{"compound": "Hf5TiC2N4", "space_group": "P-3m1", "system": "V(N)^0 center (site 2 of 2), 36-atom supercell, elemental reference states", "method": "HSE06", "remark": "doubtful: it includes the strain energy of another functional's geometry", "defect formation energy [eV]": 3.26}
{"compound": "KLaGeS4", "space_group": "P21", "system": "Ge(S)^0 center (site 3 of 4), 28-atom supercell, elemental reference states", "method": "LAK", "remark": "doubtful: it includes the strain energy of another functional's geometry", "defect formation energy [eV]": 4.17}